clean (-111) face of HfO$_2$ in the monoclinic phase, surface Hf atom (bonded to 6 O and H, and to C of the adsorbate; 1.5 Å below the adsorbate-free surface's top heavy atom) beside intact adsorbed Hf(NEtMe)4, coverage = 0.76/nm2 | r2SCAN+rVV10 | shortest bond length Hf-O: 2.06 Å | longest bond length Hf-O: 2.14 Å | bond length Hf-H: 2.24 Å | bond length Hf-C (to the adsorbate): 2.88 Å